Calculated properties

The O-vacancy pair (Oᵢ–Va_Al) in tetragonal Al₃V (vanadium trialuminide) in I4/mmm (vacant Al 2b site, D0_22 (TiAl3-type) lattice) was studied in RPBE (remark: it's magnetic in only some functionals), where its O defect site moment along the supercell's total magnetic moment equals 0.00 μB.